Q: What does r²SCAN give for a neutral vacancy on the barium sublattice (VBa) in tetragonal BaAg2GaGe [P4/nmm] (30-atom cell, from the pure elements)?
A: The defect formation energy is 3.72 eV.